| formula | symmetry | system | theory | remark | total magnetic moment per atom [μ_B/atom] |
|---|---|---|---|---|---|
| Co10CuNi | Cm, no. 8 | - | rSCAN | - | 1.5 |
| CrNbF6 | P4/mmm, no. 123 | - | DFT (r2SCAN) | - | 0.2 |
| Fe4Ir | - | (110) slab, about 9 Å thick ({310} on the underlying cubic axes), with Mn for the outermost Fe | DFT (r2SCAN) | - | 2.7 |
| FeCoNi3 (100) surface | I4mm, no. 107 | 7.4 Å film | DFT (r2SCAN) | - | 1.4 |
| samarium oxysulfide (Sm2O2S) | P-3m1, no. 164 | - | DFT-PBEsol | - | 2.0 |
| double perovskite barium holmium niobate | - | - | HISS | - | 0.4 |
| CoNiInSb | Pmma, no. 51 | - | DFT-PBEsol | - | 0.2 |
| Ta2VO6 | P4_2/mnm, no. 136 | - | hybrid DFT (HSE06) | not the ground state | 0.3 |
| PtNi2 | Cmcm | (010) surface, 11.0 Å film | DFT (LDA) | - | 0.6 |
| Ti3CrCuTe8 | R3m, no. 160 | - | vdW-DF-C09 | - | 0.2 |
| Ca2CuFeO3S (100) surface | P4/nmm, no. 129 | 9.4 Å film | hybrid DFT (HSE06) | - | 0.6 |
| Ir2Co5 | C2/m, no. 12 | - | mTASK | - | 1.8 |
| Co3Pt3Ni | R3m, no. 160 | - | DFT-PBEsol | - | 1.0 |
| BaRuTeO6 | P312, no. 149 | - | DFT (r2SCAN) | - | 0.2 |
| Cr2Ag2SbS6 (010) surface | C2/m, no. 12 | 16.1 Å film | LDA+U | - | 0.5 |
| Nb3ReSe8 | Cm, no. 8 | nanosheet, 1 layer | rVV10 | - | 0.0 |
| VCrFeSi | F-43m, no. 216 | - | BLYP | - | 0.2 |
| MnAgIn2Se2S2 | Fmm2, no. 42 | - | DFT (r2SCAN) | - | 0.6 |
| ScCoPdAl (110) surface | F-43m, no. 216 | 6.5 Å film | DFT-PBEsol | - | 0.0 |
| Heusler VCo2Ga (110) surface | - | 4.0 Å film | DFT (r2SCAN) | doubtful | 0.1 |
| Ti4WMn5 (110) surface | P4/mmm, no. 123 | 8.3 Å film | DFT-PBEsol | - | 0.4 |
| Fe5Pt4Ni | Pmmm | - | optPBE-vdW | - | 1.6 |
| Mg4CuO5 | I4/m, no. 87 | - | DFT (r2SCAN) | - | 0.1 |
| Ta2RuFe3 (10-10) surface | P6_3/mmc, no. 194 | 12.4 Å film | hybrid DFT (HSE06) | - | 1.4 |